Al2BP2As [P3m1], under biaxial strain of -0.5% in the (10-10) plane
functional: r2SCAN meta-GGA
remark: without LO-TO splitting
ω_max(Γ): 705 cm-1